Task: estimate the r²SCAN result for HgAu$_{5}$Cu$_{2}$ (space group I4/mmm) (remark: doubtful: the cell and its end members may not have kept one structure).
Answer: ΔH$_{mix}$ relative to Au$_{3}$Cu (Pm$\bar{3}$m) and Hg$_{3}$Cu (Pm$\bar{3}$m) -4.607 meV per atom

Q: What does r²SCAN give for Hg$_{5}$AuCu$_{2}$ (space group I4/mmm) (remark: doubtful: the cell and its end members may not have kept one structure)?
A: The ΔH$_{mix}$ relative to Au$_{3}$Cu (Pm$\bar{3}$m) and Hg$_{3}$Cu (Pm$\bar{3}$m) is 10.96 meV per atom.

Task: estimate the r²SCAN result for Hg$_{2}$AuCu (space group P4/mmm) (remark: doubtful: the cell and its end members may not have kept one structure).
Answer: ΔH$_{mix}$ relative to Au$_{3}$Cu (Pm$\bar{3}$m) and Hg$_{3}$Cu (Pm$\bar{3}$m) -0.770 meV per atom